DFT results

Task: estimate the r2SCAN result for NiCoFe2(001) [P2/m].
Answer: surface energy 2.02 J/m2

Q: What does r2SCAN give for the (131) surface of Lu5TiPt6 [Amm2]?
A: The surface energy is 1.29 J/m2.

Q: What does r2SCAN+rVV10 give for AlNaSb4(001) [Pnma]?
A: The surface energy is 0.47 J/m2.

Q: What does r2SCAN give for NiMg(110) [P4/mmm] (non-spin-polarized)?
A: The surface energy is 1.41 J/m2.

Q: What does r2SCAN give for Sc2Zr2GeO12B2(10-3) [C2]?
A: The surface energy is 1.22 J/m2.

Q: What does r2SCAN+rVV10 give for the (010) surface of Zn3Ga2Te4 [Pmm2]?
A: The surface energy is 0.44 J/m2.

Task: estimate the r2SCAN+rVV10 result for GaSbTe(001) [Pnma].
Answer: surface energy 0.16 J/m2

Q: What does r2SCAN+rVV10 give for Zn2LiCsTe3(101) [P42/mmc]?
A: The surface energy is 0.31 J/m2.

Q: What does r2SCAN give for HfScPS2(11-20) [P3m1]?
A: The surface energy is 1.03 J/m2.

Task: estimate the r2SCAN result for ordered ScSe0.5S0.5(10-12) [P-6m2].
Answer: surface energy 1.01 J/m2

Q: What does r2SCAN give for Pt2B(111) [P42/mnm] (remark: perhaps lowered by a distortion)?
A: The surface energy is 1.28 J/m2.

Q: What does r2SCAN give for the (110) surface of MgAgAl [Cmcm] (another cut)?
A: The surface energy is 0.99 J/m2.

Q: What does PBEsol give for the (102) surface of Ca5Sm2Rh [P21/m]?
A: The surface energy is 0.54 J/m2.

Q: What does r2SCAN give for GaSI7(102) [Pc] (remark: may be polar)?
A: The surface energy is 0.11 J/m2.

Q: What does r2SCAN give for VS3(111) [Pnnm]?
A: The surface energy is 0.46 J/m2.

Task: estimate the r2SCAN result for AgSc3N(210) [Pm-3m].
Answer: surface energy 1.62 J/m2